{"compound": "L12-ordered Fe3Pt", "method": "r²SCAN", "average DOS within approximately ±0.2 eV of the Fermi level [states/eV per atom]": 0.943, "average Fermi velocity [10⁵ m/s]": 3.086, "spin polarization near the Fermi level [%]": -79.49, "highest spin magnetic moment among all atomic sites [μ_B]": 3.089, "lab value": "ordered moment 2.7 μB (Cu3Au type, for Fe, 4.2 K, atomically ordered)"}
{"compound": "cubic Ti3Te", "space_group": "Pm-3m, #221", "method": "DFT-LDA", "average DOS within approximately ±0.2 eV of the Fermi level [states/eV per atom]": 1.336}
{"compound": "tetragonal CaLa2Ga3", "space_group": "P4/mmm, #123", "method": "r²SCAN", "average DOS within approximately ±0.2 eV of the Fermi level [states/eV per atom]": 0.682}
{"compound": "rhombohedral Mo4Pt", "space_group": "R-3m, #166", "method": "r²SCAN+SOC", "average DOS within approximately ±0.2 eV of the Fermi level [states/eV per atom]": 0.765}
{"compound": "IrRuSi2", "space_group": "Pmn21", "method": "HSE", "average DOS within approximately ±0.2 eV of the Fermi level [states/eV per atom]": 0.162}
{"compound": "hexagonal Sc2Si", "space_group": "P-62m, #189", "method": "optB88-vdW", "average DOS within approximately ±0.2 eV of the Fermi level [states/eV per atom]": 1.366}
{"compound": "cubic HfFe4Pd", "space_group": "F-43m, #216", "system": "+2.25% [110]/[001] shear strain", "method": "GGA-PBEsol", "average DOS within approximately ±0.2 eV of the Fermi level [states/eV per atom]": 0.975, "spin polarization near the Fermi level [%]": -19.26, "highest spin magnetic moment among all atomic sites [μ_B]": 2.014, "total energy per atom referenced to zero strain [meV/atom]": 2.222, "shearing stress [GPa]": 2.499}
{"compound": "ZrZn", "space_group": "Pm-3m", "method": "LDA+SOC", "average DOS within approximately ±0.2 eV of the Fermi level [states/eV per atom]": 0.285}
{"compound": "trigonal ZrTaSe2Te2", "space_group": "P3m1, #156", "method": "rVV10", "average DOS within approximately ±0.2 eV of the Fermi level [states/eV per atom]": 0.568, "VRH shear modulus G [GPa]": 21.37, "isotropic Young's modulus in the Voigt–Reuss–Hill (VRH) scheme [GPa]": 53.18, "elastic tensor component C11 [GPa]": 88.17, "elastic tensor component C12 [GPa]": 21.81, "elastic tensor component C13 [GPa]": 15.14}
{"compound": "hexagonal WNi2", "space_group": "P6/mmm, #191", "method": "GGA-PBEsol", "average DOS within approximately ±0.2 eV of the Fermi level [states/eV per atom]": 0.764, "average Fermi velocity [10⁵ m/s]": 4.343, "VRH shear modulus G [GPa]": 111.7, "isotropic Young's modulus in the Voigt–Reuss–Hill (VRH) scheme [GPa]": 295.8, "elastic tensor component C11 [GPa]": 466.4, "elastic tensor component C12 [GPa]": 223.7}
{"compound": "tetragonal MgCoB", "space_group": "P4/nmm, #129", "method": "GGA-PBEsol", "average DOS within approximately ±0.2 eV of the Fermi level [states/eV per atom]": 0.219, "VRH shear modulus G [GPa]": 80.45, "isotropic Young's modulus in the Voigt–Reuss–Hill (VRH) scheme [GPa]": 193.3, "elastic tensor component C11 [GPa]": 243.5, "elastic tensor component C12 [GPa]": 79.68, "elastic tensor component C13 [GPa]": 72.71}
{"compound": "rhombohedral ZnSnSSe", "space_group": "R-3m, #166", "method": "r²SCAN", "average DOS within approximately ±0.2 eV of the Fermi level [states/eV per atom]": 0.071}
{"compound": "cubic TiCu2Ga", "space_group": "F-43m, #216", "method": "r²SCAN", "average DOS within approximately ±0.2 eV of the Fermi level [states/eV per atom]": 0.485, "average Fermi velocity [10⁵ m/s]": 4.041, "direction-averaged Drude plasma frequency [eV]": 4.435, "product of resistivity and electron mean free path, averaged over directions [10⁻¹⁶ Ω m²]": 11.52}
{"compound": "inverse Heusler Mn2RuSn", "method": "HISS", "average DOS within approximately ±0.2 eV of the Fermi level [states/eV per atom]": 0.299, "spin polarization near the Fermi level [%]": 40.69, "highest spin magnetic moment among all atomic sites [μ_B]": 4.315}
{"compound": "cubic TiV2Au", "space_group": "F-43m, #216", "system": "in the unit cell of TiV2Ir", "method": "vdW-DF-cx", "average DOS within approximately ±0.2 eV of the Fermi level [states/eV per atom]": 1.181, "average Fermi velocity [10⁵ m/s]": 2.342}
{"compound": "tetragonal BaGa2", "space_group": "I4_1/amd, #141", "method": "SCAN", "average DOS within approximately ±0.2 eV of the Fermi level [states/eV per atom]": 1.059}
{"compound": "orthorhombic TaCoAl", "space_group": "Imma, #74", "method": "GGA-PBEsol", "average DOS within approximately ±0.2 eV of the Fermi level [states/eV per atom]": 1.164, "VRH shear modulus G [GPa]": 113.0, "isotropic Young's modulus in the Voigt–Reuss–Hill (VRH) scheme [GPa]": 287.5, "polycrystalline Poisson's ratio ν (Hill average)": 0.272, "longitudinal sound speed in the polycrystalline material [km/s]": 5.753, "polycrystalline transverse sound velocity [km/s]": 3.217}
{"compound": "hexagonal Pd6GeSi2", "space_group": "P-62m, #189", "method": "r²SCAN", "average DOS within approximately ±0.2 eV of the Fermi level [states/eV per atom]": 0.191}
{"compound": "YIrAl", "space_group": "P-62m", "method": "WC", "average DOS within approximately ±0.2 eV of the Fermi level [states/eV per atom]": 0.710}
{"compound": "α-iron disilicide", "system": "-2% uniaxial strain parallel to [001]", "method": "r²SCAN", "average DOS within approximately ±0.2 eV of the Fermi level [states/eV per atom]": 0.378, "average Fermi velocity [10⁵ m/s]": 2.534, "total energy per atom referenced to zero strain [meV/atom]": 7.165, "uniaxial stress (tension positive) [GPa]": -9.463}
{"compound": "tetragonal TiMoCu", "space_group": "P4/nmm, #129", "system": "+1.5% biaxial strain parallel to (100), zero out-of-plane strain", "method": "DFT-LDA", "average DOS within approximately ±0.2 eV of the Fermi level [states/eV per atom]": 0.556}
{"compound": "cubic Zn4OTe3", "space_group": "P-43m, #215", "system": "under biaxial strain of +1.5% in the (001) plane", "method": "r²SCAN", "remark": "doubtful", "average DOS within approximately ±0.2 eV of the Fermi level [states/eV per atom]": 0.128}
{"compound": "orthorhombic BaSnZnSb2", "space_group": "Cmc2_1, #36", "system": "under 3 GPa pressure", "method": "AM05", "average DOS within approximately ±0.2 eV of the Fermi level [states/eV per atom]": 0.140}
{"compound": "Co3In2Ge", "space_group": "Cmmm", "method": "r²SCAN+rVV10", "average DOS within approximately ±0.2 eV of the Fermi level [states/eV per atom]": 0.658}
{"compound": "tetragonal Sc2NbZn", "space_group": "P4/mmm, #123", "system": "under biaxial strain of -2.4% in the (100) plane", "method": "TASK", "average DOS within approximately ±0.2 eV of the Fermi level [states/eV per atom]": 0.721, "average Fermi velocity [10⁵ m/s]": 3.765}
{"compound": "orthorhombic WTi3Si2Ge2", "space_group": "Pmmm, #47", "method": "DFT-LDA", "average DOS within approximately ±0.2 eV of the Fermi level [states/eV per atom]": 0.590}
{"compound": "CaCuF6", "space_group": "R-3", "system": "+1.6% biaxial strain in the (0001) plane", "method": "DFT-LDA", "remark": "doubtful: the average over energy may be far from the value at the Fermi level itself, and can even change the other way", "average DOS within approximately ±0.2 eV of the Fermi level [states/eV per atom]": 0.663}
{"compound": "PtTiCu2", "space_group": "Cmmm", "method": "HSE", "average DOS within approximately ±0.2 eV of the Fermi level [states/eV per atom]": 0.358, "average Fermi velocity [10⁵ m/s]": 5.435}
{"compound": "orthorhombic FePt3B2", "space_group": "Fmm2, #42", "system": "in the unit cell of FeNi3B2", "method": "optB88-vdW", "average DOS within approximately ±0.2 eV of the Fermi level [states/eV per atom]": 0.510, "spin polarization near the Fermi level [%]": 5.21, "highest spin magnetic moment among all atomic sites [μ_B]": 0.718}
{"compound": "tetragonal IrNi", "space_group": "P4/mmm, #123", "method": "MVS", "average DOS within approximately ±0.2 eV of the Fermi level [states/eV per atom]": 1.044, "average Fermi velocity [10⁵ m/s]": 4.099}
{"compound": "tetragonal IrNiIn4", "space_group": "P4/mmm, #123", "system": "in the unit cell of IrNiSn4", "method": "r²SCAN", "average DOS within approximately ±0.2 eV of the Fermi level [states/eV per atom]": 0.455}
{"compound": "tetragonal CaLiPb", "space_group": "I4/mmm, #139", "method": "GGA-PBEsol", "average DOS within approximately ±0.2 eV of the Fermi level [states/eV per atom]": 0.661}